Computed values

Within PET-OMat-S+D3(BJ) (machine-learned potential), HfZrS4 (No. 12) is found to have a cell volume per atom of 21.7 A^3/atom.
Within DFT (PBE), a (10-11)-oriented slab of Te (tellurium) (about 10 Å thick) is found to have a workfunction of 4.31 eV.